Calculations on chalcopyrite AgGaSe₂ (space group I4̄2d, no. 122) (external pressure of 1.5 GPa) with LAK yield a calculated smallest direct gap of 1.177 eV. Experimentally, AgGaSe2 (I-42d) at ambient pressure has a band gap of 1.83 eV.